Calculated properties

Task: estimate the r²SCAN+rVV10 result for a C atom (in a molecule with no bond to the surface; bonded to 3 H and C; one of 2 alike) of intact adsorbed Hf(MeCp)2Me(OMe) on hydroxylated α-Al2O3(0001) termination with 15.3 μ-OH/nm² (adsorbed at an areal density of 0.73/nm²).
Answer: distance from C to its nearest bonded H neighbour 1.09 Å, distance from C to its farthest bonded H neighbor 1.10 Å, C–C bond length 1.49 Å and z − z(top heavy atom of the adsorbate-free surface) 3.4 Å